zinc-blende aluminium arsenide [F-43m]
functional: PBEsol on HSE06 bands+SOC
electron mobility averaged over all directions at 300 K: 457.4 cm2/V·s
electron mobility parallel to the applied stress at 300 K: 457.4 cm2/V·s
μn (⊥ stress, avg., 300 K): 457.4 cm2/V·s
hole mobility μh at 300 K (averaged over directions): 187.0 cm2/V·s
μp (∥ stress, 300 K): 187.0 cm2/V·s
average hole mobility perpendicular to the stress at 300 K: 187.0 cm2/V·s
measured: electron mobility = 294 cm²/(V s) (zincblende, 300 K, drift mobility), hole mobility = 105 cm²/(V s) (300 K)

Y3Cu2Au [P-3m1]
functional: PET-OMAD-S (machine-learned potential)
enthalpy of formation: -0.44 eV/atom

SrZn2As2 [P-3m1]
functional: PET-OMat-S (machine-learned potential)
V/N: 23.0 Å³/atom

Ti3W3Al2 [R32]
functional: PBE
D(E) averaged from about 0.2 eV below to about 0.2 eV above EF: 1.112 states/eV per atom